{"formula": "thermal ALD of molybdenum films on Mo(110) from Mo(CO)6, with H2 as the second reactant", "case": "doses: 10 Pa for 2 s then 100 Pa for 10 s, with 5 s purges", "xc": "a mean-field microkinetic model on r2SCAN+rVV10//rev-vdW-DF2 (worse than guessing on published processes)", "remark": "this model missed its lab check; the model has no sink for the precursor's carbon, so any that stays limits growth; saturation is unsure, as dense layers rebuild the surface; no growth of Mo, with solid MoC favoured; that may be false, as this functional puts deposition too far uphill", "net Mo growth per cycle (100 °C) [atoms/nm²]": 0.0061}